Relaxed structures from a DFT study of a free-standing 0.2 nm thick (11-20) film of Ni2Al3 (P-3m1); 1 atomic layer

They can include metastable forms, forms that only their symmetry keeps from distorting, and reference structures, such as a clean host or a free molecule. Many lattices were held, and may come from another functional.

A film (3 Al and 2 Ni atoms), relaxed in PBEsol:
5
Lattice="4.8657 0 0 0 6.9292 0 0 0 15" pbc="T T F"
Al 0 0 7.5
Ni 0.622 2.347 7.5
Al 3.075 2.308 7.5
Al 1.791 4.621 7.5
Ni 4.244 4.582 7.5

A film (3 Al and 2 Ni atoms), relaxed in r2SCAN:
5
Lattice="4.8657 0 0 0 6.9292 0 0 0 15" pbc="T T F"
Al 0 0 7.5
Ni 0.62 2.342 7.5
Al 3.07 2.315 7.5
Al 1.796 4.614 7.5
Ni 4.246 4.587 7.5
